First-principles data

transition-state theory on rev-vdW-DF2//r²SCAN+rVV10 (no better than guessing on published processes) predicts that the initial uptake of dichlorobis(cyclopentadienyl)hafnium after the inhibitor (dimethylamino)trimethylsilane (100 Pa; a layer with a one-molecule gap in each cell wherever it stays) on bare W(110) versus amorphous Si3N4 with 4.3 NH2 and 4.3 NH per nm² (precursor at 10 Pa) (remark: this method missed its lab check on sticking probabilities; first steps on ideal surfaces, not a film's selectivity; one patch of a glass that a learned potential made; the limits are for a further step that takes 1 s or no time; the reference surface relaxed to a lower form; the slab has a lower form; this approach missed its lab check on selectivity; uptake on W(110) may be too high) has a lower limit of log10 of the uptake rate on W(110) over that on Si3N4 (250 °C) of 6.3, a lower limit of log10 of the uptake rate on W(110) over that on Si3N4 (350 °C) of 3.2, a upper limit of log10 of the uptake rate on W(110) over that on Si3N4 (250 °C) of 7.3 and a upper limit of log10 of the uptake rate on W(110) over that on Si3N4 (350 °C) of 7.0.